First-principles data

* La3Y2Rh2 [C2/m]: r²SCAN ΔE_f -0.51 eV per atom
* Ag3CeCl8 [R-3m, #166]: r2SCAN+rVV10 ΔE_f -1.30 eV per atom
* C3H4N9O3Rb [P-1]: r2SCAN+rVV10 ΔE_f -0.15 eV per atom
* TlCuPu2Se4 [Cmcm]: r2SCAN+rVV10 ΔE_f -1.34 eV per atom
* InNi2Y4Si4 [C2/m, #12]: r²SCAN ΔE_f -0.85 eV per atom
* Sn3Pd12Nb [P4/mmm, #123]: r²SCAN ΔE_f -0.48 eV per atom
* SnPd2Ba [Pmmn, #59]: r²SCAN ΔE_f -0.76 eV per atom
* V2MgCu2O8 [C2/m, #12]: r2SCAN+U ΔE_f -2.00 eV per atom
* CoV [Pm-3m, #221]: r²SCAN ΔE_f -0.15 eV per atom
* BiSc3AsO [P2_1/m, #11]: r²SCAN ΔE_f -1.81 eV per atom
* NpCaBa2O6 [P2_1/c, #14]: r²SCAN ΔE_f -3.31 eV per atom [measured: NpCaBa2O6 (phase not stated): formation enthalpy -3159.3 kJ/mol (298.15 K)]
* Ag3GeF6 [Pnnm, #58]: r²SCAN ΔE_f -1.75 eV per atom
* PdUSb [P6_3/mmc, #194]: r²SCAN ΔE_f -0.74 eV per atom
* Cs3SrAg2S7C7N7 [I-42m, #121]: r²SCAN ΔE_f -0.35 eV per atom
* RbInSiO4 [P31c]: r²SCAN ΔE_f -2.36 eV per atom
* V2Pt9In [P4/mmm]: r²SCAN ΔE_f -0.51 eV per atom
* K5AsO4F2 [Amm2, #38]: r²SCAN ΔE_f -2.20 eV per atom
* Ba2Mg12Ag5 [R-3m]: r²SCAN ΔE_f -0.13 eV per atom
* Rh2La5Sb [I4/mcm, #140]: r²SCAN ΔE_f -0.82 eV per atom
* FeMnYGe2 [I-4m2, #119]: r²SCAN ΔE_f -0.52 eV per atom
* NiWP8 [P-31c, #163]: r²SCAN ΔE_f -0.27 eV per atom
* RuCaB [P-6m2, #187]: r²SCAN ΔE_f -0.28 eV per atom
* Mg4RuGa5 [I4mm]: r²SCAN ΔE_f -0.17 eV per atom
* C19H7BF10O [P-1, #2]: r2SCAN+rVV10 ΔE_f -0.57 eV per atom